1. ordered Hf0.5Zr0.5O2 [P-1, #2], hydrogen replacing oxygen, ordered alloy, host site 2i (neighbors: 1 × Hf, 2 × Zr, 1 × O, ⟨d⟩ = 2.20 Å): DD-RSH-CAM (remark: the carriers may be the host's own; a further charge may be stable; this method missed its lab check) highest stable defect charge state 1 e
2. wurtzite BeO [P63mc], interstitial Cu: hybrid DFT (HSE06) (remark: a lower state may be missing; the carriers may be the host's own; a charge may not be stable; a further charge may be stable; this method missed its lab check) highest stable defect charge state 3 e
3. In3AlAs4 [P-43m], C on In's site, an ordered alloy: DD-RSH-CAM (remark: this method missed its lab check) highest stable defect charge state 1 e, lower limit of the stable charge states 0.00 e
4. cubic perovskite strontium titanate, tantalum replacing titanium: r2SCAN with HSE06 band edges (remark: a further charge may be stable; this method missed its lab check) highest stable defect charge state 1 e, lower limit of the stable charge states 0.00 e